Ta2OTe4Br10 (P-1) by r2SCAN+rVV10 => K/μ 2.37, speed of longitudinal sound waves 2.27 km s⁻¹, v_t 1.18 km s⁻¹, average speed of sound 1.32 km s⁻¹, Debye temperature (Θ_D) 125 K, minimum phonon thermal conductivity 0.26 W/m·K
Ru2CrGe (Fm-3m) by r2SCAN meta-GGA => conduction-band effective mass 2.20 m_e
AgGa2Br8 (C2/m) by HSE06 hybrid DFT => computed E_gap 1.19 eV
Ti6Nb2Mo (P-3m1) by r2SCAN meta-GGA => ρλ product along the least favorable axis 10.8 ×10⁻¹⁶ Ω m², spin polarization P of the electric current 22 %
Mo2AlC MAX phase by r2SCAN meta-GGA => ħω_p 5.00 eV, root-mean-square Fermi velocity 5.42 ×10⁵ m/s, electrical resistivity times electron MFP 11.1 ×10⁻¹⁶ Ω m², smallest intraband plasma frequency 3.35 eV, highest plasma frequency ω_p in any direction 5.64 eV, product of resistivity and electron mean free path along the most favourable axis 8.95 ×10⁻¹⁶ Ω m²
Sr5In2Ge (I4/mcm) by r2SCAN meta-GGA => average Bader volume of Sr 25.9 Å3, average Bader volume of In 50.7 Å3, average Bader volume of Ge 65.7 Å3
Zr5FePt2 (Pbam) by r2SCAN meta-GGA => net magnetization 0.00 μB/atom
Pb2GdAl3O8 (Pn-3m) by r2SCAN meta-GGA => effective density of states in the valence band at 300 K 2e+20 cm^-3, separation of the two highest valence bands in the VBM spin channel 0.00 eV, energy separation between the spin-up and spin-down valence-band maxima 0.06 eV